First-principles data

[PBE] NbMo (100) [Cmmm], film 8.1 angstroms in thickness: surface energy γ = 2.97 J/m²
[MACE-MPA-0 (machine-learned potential)] ZrTiSe4 [P2/m], 2D form, 1L (remark: doubtful: it includes the strain energy of another functional's geometry): enthalpy of formation = -1.20 eV atom⁻¹
[PBE] Pd4AuAgSn4 [Pm], Sb substituting for Sn (site 3 of 4), 25% Sb: electronic DOS in a window of about ±0.4 eV centered on the Fermi energy = 0.330 states/eV per atom
[PBE] Cs3RbGa4S8 [C2]: energy relative to the composition-weighted average of CsGaS2 and RbGaS2 in their C2/c forms = 1.875 meV/atom
[PET-OMAD-S (machine-learned potential)] TeSe3 [Im-3m]: V/N = 23.9 Å³ per atom
[r2SCAN] SnPb5S4Se2 [P2/m], neutral S-on-Pb antisite (site 3 of 3), 24-atom cell: avg. 1NN radial relaxation around the defect (+ outward, − inward) = 0.117 angstrom, largest displacement magnitude among host-lattice atoms = 0.298 angstrom
[RPBE] CdZnGa4O8 [C2/m] (remark: doubtful: it includes the strain energy of another functional's geometry): enthalpy of formation = -1.42 eV atom⁻¹
[rigid-ion Morse (force field)] BaSrZrTiO6 [F-43m]: arithmetic mean of the Voigt and Reuss shear moduli = 90.65 GPa, Hill-averaged Young's modulus = 231.1 GPa, maximum phonon frequency at Γ (simulation cell) = 890.0 cm⁻¹, polycrystalline Poisson's ratio ν (Hill average) = 0.275, v_L (polycrystal) = 7.166 km/s, polycrystalline shear wave velocity = 3.993 km/s
[PBEsol] Cd3SSeTe [P3m1]: lattice parameter along the a axis = 4.335 angstrom, lattice parameter c = 21.34 angstrom
[PBEsol] EuIn2Bi2 [P-3m1]: enthalpy of formation = -0.30 eV atom⁻¹
[r2SCAN+rVV10] Mg4Se3S [Pm-3m], point defect Cl_S, substituted fraction x = 1/4 (remark: doubtful: it includes the strain energy of another functional's geometry): substitutional energy = 1.22 eV
[PET-OMAD-S (machine-learned potential)] ScTiCN [R3m]: B_0 = 214 GPa
[PBEsol] thorium nitride, film, in (001) orientation,, ≈13 Å thick, Th → Hf substitution at the outermost Th sites: mean NN distance = 2.288 angstrom, out-of-plane distance between the outermost atoms = 9.784 angstrom, distance from a substituent to the closest unsubstituted atom of the slab = 2.052 angstrom
[HSE06] CdMnS2 (11-20) [R3m], film 4.1 angstroms in thickness (remark: not the ground state): computed band gap = 2.38 eV; vs observed: bulk Mn0.5Cd0.5S (alloy): optical gap = 2.24 eV (powder, direct-gap plot, (αhν)^2, diffuse reflectance Tauc plot)
[PET-OMAD-S (machine-learned potential)] Ga2Al3P3As2 (010) [Cm], film 3.9 angstroms in thickness: surface energy γ = 0.73 J/m²
[r2SCAN+rVV10] tetragonal barium iron arsenide (100), film 9.8 angstroms in thickness (remark: doubtful): surface energy γ = 1.64 J/m²